Formula	Space group	Theory	Remark	Result
SrPbHf2S4O2	Imm2	r²SCAN	-	ε(0) 34.0
rock-salt MgTe	-	r²SCAN	-	Poisson's ratio (Voigt–Reuss–Hill average) 0.224; longitudinal sound speed in the polycrystalline material 4.474 km/s; aggregate shear-wave velocity VS 2.669 km/s; Debye temperature from elastic wave velocities 295.9 K
CdPbSb₂	I-42d	HSE	-	density of states within about 0.2 eV of the Fermi energy 0.028 states/eV per atom
Ta₂VC₃	P4/nmm	GGA-PBEsol	without LO-TO splitting	highest optical phonon frequency at Γ 751 cm-1